crystal	space group	case	theory	remark	result
GeHgTe4Tl2 (100) surface	I-42m, no. 121	8.3 Å film	HSE06 hybrid DFT	-	calculated minimum direct band gap 1.685 eV
Cu2FeNi	P4mm, no. 99	-	PET-OMat-S (machine-learned potential)	-	atomic volume 11.5 A^3/atom
As2GaIn2Sb (10-10) surface	P-3m1, no. 164	10.2 Å film	r2SCAN meta-GGA	-	work function Φ 4.10 eV
rutile GeO2	-	boron substitutional on germanium, 12.5% B	r2SCAN0	-	calculated gap between the highest occupied and lowest unoccupied levels 2.785 eV; total spin magnetic moment of the cell 1 μ_B; largest single-site spin moment (m_max) 0.807 μ_B
Zn4S2SeTe	Pm	As substituting for S (site 1 of 2), under -2.4% of biaxial strain in the (001) plane ({10-10} on the underlying hexagonal axes), 1 in 8	GGA-PBEsol	-	lattice parameter a 6.349 Å; cell length b 3.866 Å; c lattice constant 7.034 Å; avg. dopant–NN distance (4 neighbors) 2.362 Å; volumetric strain based on volume per atom 0.604 %
BaCu2In	R-3m, no. 166	-	GGA-PBEsol	-	density of electronic states g(E) within roughly 0.4 eV on either side of the Fermi level 0.544 states/eV per atom
F6Pb2Sr (001) surface	Immm, no. 71	12.4 Å film	r2SCAN meta-GGA	-	ionization potential 6.49 eV
Cs2F4V	I4/mmm, no. 139	-	HSE06 hybrid DFT	not the ground state	lattice parameter a 4.288 Å; c lattice constant 14.91 Å; calculated density 4.758 g/cm3; ⟨dNN⟩ 2.372 Å; shortest nearest-neighbor distance 2.082 Å